Calculated properties

SiF4 + (CH3)3CNH2 → SiF3NHC(CH3)3 + HF (gas-phase protonolysis); ωB97X-D3(BJ); length of the first reactant's silicon–fluorine bond undergoing reaction 1.57 angstrom; Mayer bond order (MBO) of the reactive Si–F bond in the first reactant 1.20; Si partial charge in the first reactant (Hirshfeld scheme) 0.69 e; reacting H-N bond distance in reactant 2 1.02 angstrom; Mayer bond order of the reacting H-N bond in the second reactant 0.99
SiF4 + HBr → SiBrF3 + HF (gas-phase protonolysis); ωB97X-D3(BJ); length of the first reactant's silicon–fluorine bond undergoing reaction 1.57 angstrom; Mayer bond order (MBO) of the reactive Si–F bond in the first reactant 1.20; Si partial charge in the first reactant (Hirshfeld scheme) 0.69 e; reacting H-Br bond distance in reactant 2 1.42 angstrom; Mayer bond order of the reacting H-Br bond in the second reactant 0.99
entrance-channel complex of the gas-phase SiF3OH + H2O → SiF2(OH)2 + HF protolysis, singlet; ωB97X-D3(BJ); scissile Si–F bond distance 1.58 angstrom; Mayer bond index of the Si-F bond that the reaction cleaves 1.14; scissile H–O bond distance 0.97 angstrom; Mayer bond index of the H-O bond that the reaction cleaves 0.99; d(Si–O) for the bond formed by the reaction 3.64 angstrom; bond order (Mayer) of the Si–O bond formed on going from reactants to products 0.03
activated complex in the gas-phase protolytic reaction between SiF(NH2)3 and NH3 that yields Si(NH2)4 and HF, singlet path; ωB97X-D3(BJ); length of the breaking Si–F bond 2.31 angstrom; Si–F Mayer BO (bond being broken) 0.30; length of the breaking H–N bond 1.12 angstrom; H–N Mayer BO (bond being broken) 0.71; distance between the Si and N atoms of the bond being made 1.86 angstrom; Mayer's bond order for the nascent silicon-nitrogen bond 0.81